DFT results

When Be₅CN₂ [No. 186] is calculated with r²SCAN, the density is 2.58 g/cm³ and the cohesive energy is 5.31 eV/atom. When Ba₂Cu₂Se₅Th [No. 12] is calculated with r2SCAN+rVV10, the density is 6.50 g/cm³, the energy above competing phases is -17 meV/atom and the cohesive energy is 4.94 eV/atom. We ran r²SCAN on Ti4Be3Si3 [Pmmm] and found that its density is 3.86 g/cm³, its cohesive energy is 5.00 eV/atom and its states at Fermi level is 0.39 per eV per atom. We ran r2SCAN+rVV10 on NaSbSe₂ [No. 15] and found that its density is 4.76 g/cm³, its energy above competing phases is -55 meV/atom and its cohesive energy is 3.08 eV/atom. When NaSbSe2 (β, NaCl type, high-temperature modification, Fm-3m) is measured, the density is 4.68 g/cm³ (directly measured, not X-ray density). We ran r²SCAN on VCr2Si6 [C222] and found that its density is 5.01 g/cm³, its energy above competing phases is 25 meV/atom, its cohesive energy is 4.71 eV/atom and its states at Fermi level is 0.24 per eV per atom. When BeCFLiO₃ [No. 146] is calculated with r²SCAN, the density is 1.89 g/cm³, the energy above competing phases is 16 meV/atom and the cohesive energy is 5.56 eV/atom. When KI₃ (potassium triiodide) [No. 12] is calculated with GGA-PBE, the density is 2.92 g/cm³, the energy above competing phases is 4 meV/atom and the cohesive energy is 1.96 eV/atom. When O₂V₃ [No. 11] is calculated with r²SCAN, the density is 5.91 g/cm³, the energy above competing phases is 19 meV/atom, the cohesive energy is 5.73 eV/atom and the states at Fermi level is 0.21 per eV per atom.